Computed values

Q: What does HSE06 give for ordered Zr2Al0.5In0.5 (Amm2)?
A: The calculated band gap is 0.0 eV.

Task: estimate the r2SCAN+SOC result for Y8C2BiSb3 (Amm2).
Answer: calculated band gap 0.0 eV